We ran ωB97M-V/C-PCM//B3LYP-D4 with no outer waters on the aqueous equilibrium [Ga(C3H2O4)2(H2O)2]⁻ + C3H2O4²⁻ ⇌ [Ga(C3H2O4)3]³⁻ + 2 H2O (ligand, in any protonation state: malonate) (remark: the same calculation in ωB97M-V/SMD missed its lab check) and found that its log K for binding at 25 °C is 17.1.